{"compound": "Mg3SnSe2Te2", "space_group": "R3m", "system": "+1.2% biaxial strain in the (11-20) plane", "method": "PBEsol", "elastic strain energy [meV per atom]": 2.154, "mean in-plane normal stress in the tension-positive convention [GPa]": 1.168}